Simulation summary

We ran optB88-vdW//rev-vdW-DF2 on the reaction AlClI2* → AlI2* + Cl* on Al/Rh-terminated RhAl(110) (remark: this method puts whole depositions too far uphill; a pose with a barely broken bond is lower) and found that its energy change of the surface reaction, each species adsorbed on its own is 0.08 eV. When slip by 1/6[112̄] on the (111) plane in Cu₃Au [#221] (between atomic planes 2.09 Å apart, under 3% compressive strain along the plane's normal, counting the work against that constant stress) is calculated with RPBE on r2SCAN geometries (remark: not checked against measurements), the γ_usf with in-plane atomic positions held fixed and relaxation along the plane normal is 224 mJ/m² and the GSFE at full slip (normal relaxation only) is 170 mJ/m². When wurtzite GaN alloyed with Y at 41.7% of the cation sites (stress-free, one quasi-random Ga28Y20N48 cell) is calculated with r2SCAN+rVV10, the ECN of Ga is 3.9, the average bond distance of Ga to its bonded neighbors is 1.981 angstrom, the ECN of Y is 4.0, the average bond distance of Y to its bonded neighbors is 2.235 angstrom, the ECN of N is 3.6 and the average bond distance of N to its bonded neighbors is 2.048 angstrom. We ran optB88-vdW//rev-vdW-DF2 on Rh(acac)2 adsorbed on B-precovered Rh(111) (23.5 B/nm²) (1.57 nm² cell, acac: acetylacetonate) (remark: the same calculation in rev-vdW-DF2 missed its lab check on clean surfaces; the surface itself rearranges; the layer rearranges into a higher form than its reference, and a lower one may exist; the layer has a lower arrangement that the search missed; the search may have missed a lower arrangement of the layer) and found that its energy of formation from Rh(s), CH₄(g), H₂O(g) and H₂(g) is 6.98 eV. We ran DFT-r2SCAN on a free-standing 0.77 nm diameter [001] nanowire of WSi2 [I4/mmm] (27 atoms per repeat, as W9Si18) (remark: magnetic here, unlike the bulk, perhaps spuriously; not relaxed again in its lowest spin state; another spin state competes) and found that its max. site magnetic moment is 0.03 μ_B, its minimum atomic magnetic moment m_min (negative when opposite to the largest moment) is -0.02 μ_B and its signed sum of atomic magnetic moments in the 27-atom cell is 0.30 μ_B. When the etch step (*Si)2(*SiH)GeF + HF(g) + H2O(g) → (*Si)2GeF2 + *SiH2 + H2O(g) (HF breaking the Ge-Si dimer bond, with H2O as the proton's relay) on Si₀.₅Ge₀.₅(100)-(2×1) with one H per dimer atom (at a site where one Ge atom starts bonded to F at 1.76, Si at 2.40, Si at 2.41, Si at 2.45 Å, 1.22 nm² cell) is calculated with rev-vdW-DF2//r2SCAN+rVV10 (remark: r2SCAN+rVV10 missed its lab check on barriers; one random arrangement of the alloy), the activation energy E_a, referenced to the adsorbed state is 1.47 eV, the apparent activation barrier relative to the separated reactants is 0.57 eV and the activation energy of the reverse reaction, measured from the adsorbed products is 1.48 eV. We ran r2SCAN with semicore states on a Ga atom (bonded to 4 O at 1.81 to 1.90 Å) in amorphous InGaZnO4 (cooled at 270 K/ps) (defect-free, quenched sample 6) (remark: such values missed their lab check; a learned potential made the glass) and found that its ⁷¹Ga C_Q is -13.5 MHz. When a C atom (in CH3AlCl; bonded to 3 H and Al, and to Ir of the surface) of reacted AlMe2Cl (split into CH3AlCl (on Ir and O) and CH3 (on O)) on Ir(111), with a quarter layer of O in fcc hollows (2×2) (coverage 0.98 per nm²) is calculated with PBEsol ΔSCF on r2SCAN+rVV10 geometries (remark: its lab check passed, but had no case like this; other products may be lower), the C 1s BE (vs. E_F, one-point calibration to experiment) is 283.66 eV.